## BaZnGe2O6 (space group R-3)
MACE-MPA-0 (machine-learned potential) results
bulk modulus B: 100 GPa

## VGaO3 (space group P63/mmc)
MACE-MPA-0 (machine-learned potential) results
bulk modulus B: 178 GPa

## Ta-Ir-Ni compound TaIrNi$_{2}$ (space group P4/mmm)
DFT-PBEsol results
bulk modulus B: 277 GPa

## Ti-Nb-Ga compound TiNb$_{6}$Ga (space group Amm2)
MACE-MPA-0 (machine-learned potential) results
bulk modulus B: 159 GPa

## cadmium cobalt platinum nitride (Cd$_{2}$CoPtN) (space group P4/mmm)
DFT-HSE06 results
bulk modulus B: 131 GPa

## Li-Mg-Al compound LiMgAl$_{4}$ (space group F$\bar{4}$3m)
DFT-PBEsol results
bulk modulus B: 58 GPa

## NbTiSi$_{2}$As$_{2}$ (space group P4mm)
DFT-PBEsol results
bulk modulus B: 152 GPa

## Rb4CdAs2 (space group R-3m)
PET-OMAD-S+D3(BJ) (machine-learned potential) results
bulk modulus B: 17 GPa

## calcium nickel bromide (CaNiBr$_{6}$) (space group R$\bar{3}$)
PET-OMAD-S (machine-learned potential) results
bulk modulus B: 31 GPa

## Ag-In compound Ag$_{3}$In$_{2}$ (space group P$\bar{3}$m1)
DFT (LDA) results
bulk modulus B: 93 GPa

## cesium bismuth sulfide (CsBiS$_{2}$) (space group R3m)
DFT (LDA) results
bulk modulus B: 46 GPa

## scandium manganese zirconium oxide (Sc$_{2}$MnZrO$_{6}$) (space group R3)
rigid-ion Morse (force field) results
bulk modulus B: 176 GPa